DFT results

HSE03 predicts that the neutral Cr vacancy (V_Cr) in CrNiN2 (#122) (32-atom simulation cell) (remark: doubtful) has a total spin magnetic moment of the cell of 6 μB and a largest local magnetic moment (spin contribution) of 1.891 μB.
r²SCAN+rVV10 gives the (001) Sr2TcO4 surface (#139) (slab thickness = 6.4 Å) an E_vac − E_F of 1.99 eV.
mBEEF gives a Cd substitutional on Cu (Cd_Cu) in Cu2HgSnTe4 (#121) (substitution level 1/8) (remark: doubtful: it includes the strain energy of another functional's geometry) a substitution energy of -0.20 eV.
HISS predicts that a P substitutional on S (P_S) in KAuCdS2 (#13) (substitution level 1/12) has a calculated ε(lowest unoccupied) − ε(highest occupied) of 1.672 eV, a total spin magnetic moment of the cell of 1 μB and a largest local magnetic moment (spin contribution) of 0.364 μB.
OFR2 predicts that an I substitutional on Te (I_Te) (site 1 of 5) in CdHg5SeTe5 (#1) (substitution level 1/10) has a calculated ε(lowest unoccupied) − ε(highest occupied) of 0.000 eV.
DFT-HSE06 predicts that the (110) surface of Co2Pt2Ni7 (C2/m) (9.7 Å film) has a D(E) averaged from about 0.2 eV below to about 0.2 eV above E_F of 0.197 states/eV per atom, a spin polarization near the Fermi level of 6.97 % and a largest local magnetic moment (spin contribution) of 2.306 μB.
PET-OMat-S (machine-learned potential) predicts that a Sr substitutional on Ce (Sr_Ce) in CeNi2Al3 (#191) (substitution level 1/6) has a substitution energy of 1.26 eV.
DFT-r2SCAN gives the neutral Y vacancy (V_Y) in Y2Pt3CuGe4 (#115) (30-atom cell, chemical potentials of the pure elements) an energy of formation of 4.35 eV.
r²SCAN+rVV10 gives a 2D sheet of NpO2F2 (#166) (1-layer) (remark: doubtful) a calculated bandgap energy of 0.00 eV.
DFT-HSE06 gives a neutral In interstitial (In_i) in La4InTe3 (#139) (32-atom cell, chemical potentials of the pure elements) (remark: doubtful: it includes the strain energy of another functional's geometry) an energy of formation of 2.75 eV.
DFT-r2SCAN predicts that the (100) Zn2CdTe3 surface (#36) (slab thickness = 13.1 Å) has an IP of 5.61 eV.
MS0 predicts that the (001) BaPt4Si4 surface (#87) (slab thickness = 6.9 Å) has a D(E) averaged from about 0.2 eV below to about 0.2 eV above E_F of 0.430 states/eV per atom.
MS1 gives WMo2Ge6 (#71) a D(E) averaged from about 0.2 eV below to about 0.2 eV above E_F of 0.195 states/eV per atom.
DFT-HSE06 predicts that SnSTe (#5) has a lattice parameter a of 6.104 Å, a b of 6.724 Å and a lattice constant c of 10.51 Å.
MS0 gives a Co substitutional on Al (Co_Al) in AlB2 (#191) (substitution level 1/18) (remark: doubtful: it includes the strain energy of another functional's geometry) a substitution energy of 0.54 eV.
DFT-r2SCAN gives a Ga substitutional on In (Ga_In) (site 1 of 2) in Au12CuIn3 (#123) (substitution level 1/6) a substitution energy of 0.43 eV.
r²SCAN+SOC predicts that the (010) surface of Zr3Ti2TaN6 (C2/m) (14.0 Å film) (remark: doubtful: it includes the strain energy of another functional's geometry) has a surface energy of 2.60 J/m2.
r²SCAN+rVV10 gives Sn2SeS (Pm) an atomic volume of 25.5 Å³/atom.
DFT-HSE06 gives the (110) surface of ScV2 (I4/mmm) (6.7 Å film) an E_vac − E_F of 4.07 eV.
DFT-PBEsol gives the (11-20) Hf2N2Se surface (#194) (slab thickness = 5.4 Å) a surface energy of 1.48 J/m2.
PET-OMAD-S+D3(BJ) (machine-learned potential) gives Si5C3 (#121) an elastic tensor component C44 of 157.5 GPa, a VRH Poisson's ratio of 0.214, an empirically estimated Vickers hardness of 18.25 GPa, a longitudinal wave speed c_L in a polycrystal of 10.49 km/s, an aggregate shear-wave velocity V_S of 6.327 km/s and a Θ_D (elastic) of 906.5 K.
DFT-r2SCAN predicts that WNiP (P31m) has a D(E) averaged from about 0.4 eV below to about 0.4 eV above E_F of 0.557 states/eV per atom.
DFT-r2SCAN predicts that Ti2NbRh2Cu2Al (#25) has a D(E) averaged from about 0.4 eV below to about 0.4 eV above E_F of 0.744 states/eV per atom and an alloy formation enthalpy from the Pmm2 parent compounds Ti3Rh2Cu2Al and Nb3Rh2Cu2Al of 2.992 meV atom⁻¹.
SOGGA gives IrNi7 (Fm-3m) a D(E) averaged from about 0.4 eV below to about 0.4 eV above E_F of 1.591 states/eV per atom, a spin polarization near the Fermi level of -44.72 % and a largest local magnetic moment (spin contribution) of 0.813 μB.